First-principles data

| Formula | Symmetry | Case | Functional | Remark | Conduction-band effective mass [mₑ] |
|---|---|---|---|---|---|
| C₅H₈O₃S₂ | P2₁/c, #14 | - | r2SCAN+D3(BJ) | - | 2.32 |
| Al₂GeS | I4̄2d, #122 | at 2 GPa | HSE06 | - | 0.31 |
| CaMgRb₂F₆ | Fm3̄m, #225 | - | PBEsol | - | 0.48 |
| HfZr2Pt4Bi4 | Ama2 | - | PBEsol | doubtful: the gap is so narrow that the bands may be inverted | 0.22 |
| Mg2SiSe4 | P-3m1 | - | PBEsol | - | 0.19 |
| CS₂ | Pbcn, #60 | - | HSE06+D3 | doubtful | 1.52 |
| ScAgO2 | P63/mmc | on the lattice of LuAgO2 | r2SCAN | - | 0.59 |
| ZrHf₂Pb₂O₈ | C2/m, #12 | at 5 GPa | WC | doubtful | 1.11 |
| ordered CsBaAs₀.₅Sb₀.₅ | P4mm, #99 | - | LDA | doubtful | 0.27 |
| C₆H₃Cl₃ | C2/c, #15 | -2.4% biaxial strain parallel to (001), zero out-of-plane strain | r2SCAN+rVV10 | - | 2.91 |
| KSbBr₄ | C2/m, #12 | - | PBEsol+D3 | doubtful | 0.61 |
| ZnScInO₄ | R3m, #160 | +2% biaxial strain parallel to (0001), zero out-of-plane strain | optB86b-vdW | - | 0.25 |
| vacancy-ordered double perovskite Rb2SeBr6 | Fm-3m | - | LDA | - | 0.42 |
| AlRbS₂ | C2/c, #15 | - | TASK | - | 0.76 |
| YAgSSe | P21 | at 4 GPa | r2SCAN | - | 0.51 |
| In2Si2O7 | P21/m | - | EV93 | - | 0.36 |
| Mg3ZnS4 | P-43m | - | HSE06 | - | 0.25 |
| TaScCa₂O₆ | Fm3̄m, #225 | - | MS-PBEl | - | 0.58 |
| ordered Mg₀.₂₅Hg₀.₂₅Cd₀.₅Te | R3m, #160 | at the lattice parameters of MgHgZn₂Te₄ | r2SCAN | - | 0.09 |
| TlHgCsCl₆ | P312, #149 | under uniaxial strain of +3% in the [112̄0] direction, other dimensions fixed | PBEsol | - | 0.85 |
| GaBiSeO₆ | P312, #149 | at the lattice parameters of BiGaTeO₆ | PBEsol | doubtful | 0.47 |
| ilmenite-type TiNiO₃ | - | at 4 GPa | r2SCAN | - | 1.95 |
| Zr₂LaNaO₆ | P4/mmm, #123 | - | r2SCAN | doubtful | 0.62 |
| NaAg3HfS4 | P-43m | - | SOGGA11 | - | 0.43 |
| ordered Mg₀.₂₅Cd₀.₇₅Se | R3m, #160 | - | TASK | - | 0.18 |
| MgZn3SeTe3 | Amm2 | - | r2SCAN | - | 0.13 |
| Sc₂Si₄O₁₁ | P1̄, #2 | -1.6% [100] uniaxial strain | r2SCAN+rVV10 | - | 1.37 |
| CaKSbBr₂Cl₄ | C2, #5 | - | r2SCAN+rVV10 | - | 0.96 |
| ordered LiSrAs₀.₇₅P₀.₂₅ | Pm, #6 | - | PBEsol+D3(BJ) | - | 0.47 |
| CdCu₂SiTe₄ | Ama2, #40 | - | r2SCAN | doubtful | 0.27 |
| PtSn₃S₆Se₂ | P3m1, #156 | - | HLE17 | - | 0.63 |
| Pt₂ZrSe₆ | C2/m, #12 | - | rev-vdW-DF2 | doubtful: the gap is so narrow that the bands may be inverted | 0.58 |